{"compound": "ZnSc2O4", "space_group": "Fd-3m", "method": "r2SCAN+rVV10", "G [GPa]": 80, "Young modulus [GPa]": 207}
{"compound": "Bi2OSe2", "space_group": "P4/nmm", "method": "the RPA on parting layers (on PBEsol's orbitals, with r2SCAN+rVV10's spacing and relaxation)", "RPA exfoliation energy [meV Å⁻²]": 34.8}
{"compound": "Y3Ni7Ge4", "space_group": "C2/m", "method": "r²SCAN", "elongation of the equilibrium crystal shape": 1.09, "ECS flatness": 1.07, "percentage of total facet area from the dominant form in the equilibrium morphology [%]": 19, "surface energy weighted by Wulff facet area fractions [J/m2]": 1.468, "E_f of a 5 nm nanoparticle [eV/atom]": -0.423, "sphericity of the Wulff shape": 0.95}
{"compound": "NdFe3(BO3)4", "space_group": "R32", "method": "r2SCAN+U", "K0 [GPa]": 178}
{"compound": "Mo7Sb8Se14", "space_group": "P3", "method": "r²SCAN", "volume [Å³ per atom]": 28.5}
{"compound": "alacranite (As8S9)", "system": "(100) surface", "method": "r2SCAN+rVV10", "specific surface energy [J/m2]": 0.16}
{"compound": "Zn2SiSe4", "space_group": "I-42m", "system": "neutral vacant Se site (Va_Se)", "method": "HSE", "change in total cell magnetization due to one vacancy [μ_B]": 0.00}
{"compound": "ZnBeTe2", "space_group": "P-4m2", "system": "neutral vacant Te site (Va_Te)", "method": "r²SCAN", "change in total cell magnetization due to one vacancy [μ_B]": 0.00}
{"compound": "Ta3Ru5B2", "space_group": "P4/mbm", "system": "S interstitial defect (S_i)", "method": "r²SCAN", "single-atom sulfur binding energy in the host [eV]": -3.04, "partial atomic volume of a single added S atom [Å3]": 17.1, "M_tot(host cell + one S atom) − M_tot(host cell) [μ_B]": 0.00}
{"compound": "Ca3Tl2Ge3", "space_group": "Pnma", "system": "(100) surface", "method": "r²SCAN", "specific surface energy [J/m2]": 0.62}
{"compound": "Mg8RuIr7F48", "space_group": "R-3", "method": "r²SCAN", "D_calc [g cm⁻³]": 5.31, "signed distance to the hull of all other phases (positive above) [meV atom⁻¹]": 0, "E_coh [eV/atom]": 4.26}
{"compound": "ScFe2BC", "space_group": "Cmcm", "system": "(010) surface", "method": "r²SCAN", "specific surface energy [J/m2]": 2.28}